First-principles data

## CoCu [R-3m], (0001) surface
r2SCAN results
surface energy σ: 1.68 J m⁻²